Calculations on Zr4V8W4C5N3 (Fmm2) with HSE06 (remark: doubtful: it includes the strain energy of another functional's geometry) yield an energy of mixing from ZrV2WN2 and ZrV2WC2 in the Pmma structure of 19.88 meV/atom.